Calculated properties

Ge3Si [P-4m2], -2% isotropic strain within the (100) plane | Tersoff (force field) | cell volume per atom: 21 Å3/atom
Lu4O12Ti3 [R-3], at 8 gigapascals | GGA-PBEsol | cell volume per atom: 10 Å3/atom